First-principles data

compound & space group & system & functional & surface energy [J/m²] \\
\hline
BaFe$_{2}$N$_{2}$ (001) surface & Ibam & - & r2SCAN & 0.64 \\
Cu2Sb-type manganese aluminum germanide (110) surface & - & - & r2SCAN & 1.27 \\
ZrTiVMn$_{3}$ (10$\bar{1}$3) surface & P$\bar{3}$m1 & - & r2SCAN & 2.10 \\
Na$_{3}$AgCd$_{2}$Bi$_{2}$O (015) surface & Immm & - & r2SCAN & 0.40 \\
Ni12Ga7GeAs4 & P-6m2 & (0001) surface, no spin & r2SCAN & 1.19 \\
CoPd$_{5}$Si$_{2}$ (11$\bar{1}$) surface & P2$_{1}$/m & - & r2SCAN & 1.60 \\
LiSiBO$_{4}$ (110) surface & Pc & - & r2SCAN & 1.07 \\
Ni$_{11}$IrTa$_{6}$Te$_{12}$ (100) surface & Cm & non-spin-polarized & r2SCAN+rVV10 & 0.19 \\
KGaO2 & I-42d & (101) surface & r2SCAN & 1.00 \\
Y$_{6}$ZnGe$_{2}$S$_{14}$ (02$\bar{2}$1) surface & P3 & - & r2SCAN & 0.66 \\
zinc gallium sulfide (ZnGa$_{2}$S$_{4}$) & Imma & (121) surface plane & r2SCAN & 0.03 \\
YCoSi (10$\bar{1}$2) surface & P6$_{3}$/mmc & - & r2SCAN & 1.38 \\